rutile TiO2 with 4 V for Ti and 1 Ti vacancy in 12 formula units, lowest arrangement found, stress-free, space group P1, the ideal rutile cell's axes a ≤ b / PBEsol on r2SCAN+rVV10 geometries (remark: not checked against measurements) / mean Born effective charge Z*_aa of O: -2.73 e / average Born dynamical charge of O along b: -2.71 e / mean O Born charge Z* parallel to the c axis: -3.18 e
alpha-quartz silicon(IV) oxide in P3₂21, vacancy–hydrogen defect pair (v(Si)–Hᵢ), net spin 1 μB at charge 0 and 0 μB at charge -1, in a metastable form at charge -1 / HSE06 / ΔQ (0/-1): 3.82 amu^½ Å / largest shift in atomic position between the relaxed 0 and -1 charge states: 0.47 Å